First-principles data

Compound  Space group  Method  Remark  Energy of mixing from AuAg2In4 and AuCu2In4 in the C2/m structure [meV/atom]
Au2CuAg3In8  P1  r²SCAN+D3(BJ)-ATM  doubtful: it includes the strain energy of another functional's geometry  7.912